Computed values

| formula | symmetry | case | method | remark | result |
|---|---|---|---|---|---|
| InNiO3 (11-20) | #161 | 10.4 Å slab | PBEsol+U | doubtful: it includes the strain energy of another functional's geometry | surface energy 1.27 J/m^2 |
| Pt3Al | #140 | Pd at the Al position (Pd_Al), 1 out of 8 | r²SCAN | - | ΔE_sub 3.53 eV |
| palladinite (PdO) | - | neutral Pd vacancy (V_Pd), 32-atom supercell | r2SCAN+D3(BJ)-ATM | - | computed energy separation between the highest filled and lowest empty states 0.000 eV |
| V2W (10-10) | #164 | 7.3 Å slab | v2-sregTM | - | near-Fermi-level density of states (DOS, window half-width ≈ 0.2 eV) 1.242 states/eV per atom |
| YScAsSe | #160 | neutral Y vacancy (V_Y), 52-atom supercell | r²SCAN | - | near-Fermi-level density of states (DOS, window half-width ≈ 0.4 eV) 0.406 states/eV per atom |
| CaCu2O3 | Pmmn | Bi substituting for Ca, 1 in 8 | HSE | doubtful: the cells may differ in a second way, such as a distortion that only some of them made, so their differences needn't come from the stated change | ΔE_sub 3.53 eV |
| YSc2Pd4In | R-3m | Hf substituting for Y, 1 in 4 | AM05 | - | near-Fermi-level density of states (DOS, window half-width ≈ 0.4 eV) 0.579 states/eV per atom |
| Ca3InN3 (0001) | #176 | 12.5 Å slab | DFT-LDA | - | computed direct gap E_g,dir 0.892 eV |
| AgOF | - | (010)-oriented film, roughly 10 angstroms thick, using the ordered phase's crystallographic axes, outermost silver atoms replaced by gold | GGA-PBEsol | - | ionization potential (IP) 6.04 eV |
| ScCu5 | #216 | - | HSE | - | bulk modulus B_0 113 GPa |
| SnGe7 | C2/m | neutral Ge-on-Sn antisite, 32-atom cell, Ge-rich | r2SCAN+rVV10 | doubtful: it includes the strain energy of another functional's geometry | defect formation energy 0.12 eV |
| Hf2Ru6C | Fm-3m | (111) surface, 4.6 Å film | r²SCAN | - | surface energy 2.69 J/m^2 |
| In2Al2As3Sb | #38 | Zn at the Al position (Zn_Al), x_Zn = 12.5% | HSE | - | computed widest band gap in the vicinity of the Fermi level 0.345 eV; computed energy separation between the highest filled and lowest empty states 0.000 eV |
| BaZnSe2 | #62 | - | PET-MAD-S 1.6 (machine-learned potential) | - | bulk modulus B_0 39 GPa |
| BaSrCoWO6 | #216 | neutral W vacancy (V_W), 40-atom supercell | r²SCAN | not the ground state | near-Fermi-level density of states (DOS, window half-width ≈ 0.4 eV) 0.191 states/eV per atom; spin polarization near the Fermi level -65.34 %; net spin magnetization integrated over the cell 12.21 μB; max. atomic spin moment m_s 2.736 μB |
| CaLa (1 1 0) | #129 | 7.9 Å slab | MS-B86bl | doubtful: it includes the strain energy of another functional's geometry | surface energy 0.58 J/m^2 |
| Sb2Se2Te | #160 | Re at the Sb position (Re_Sb) (next to 6 Se), 1 out of 14 | DFT-LDA | - | net spin magnetization integrated over the cell 2 μB; max. atomic spin moment m_s 1.098 μB |
| delafossite CuAlO2 | #166 | W at the Cu position (W_Cu), 1 out of 16 | r²SCAN | doubtful | max. atomic spin moment m_s 1.964 μB |
| ordered Mg0.5Zn0.5S (0 0 1) | #62 | 20.6 Å slab | HSE | - | ionization potential (IP) 6.34 eV |
| Zr5FePt2 | Pbam | (010) surface, 10.3 Å film | HSE | - | vacuum work function 3.47 eV |
| Mg2Cd4Se3Te3 | #8 | Sb at the Mg position (Sb_Mg) (next to 3 Se and 1 Te), 1 out of 6 | mBEEF | doubtful: it includes the strain energy of another functional's geometry | ΔE_sub 3.69 eV |
| Mg6Y2Zr (11-20) | #191 | 8.9 Å slab | PET-OMat-S (machine-learned potential) | - | surface energy 0.81 J/m^2 |
| CaInN | P4/nmm | (100) surface, 10.9 Å film | optB88-vdW | - | vacuum work function 3.26 eV |
| Mg2Sc3Pd4 | #164 | - | r²SCAN | - | atomic volume 17.7 Å^3/atom |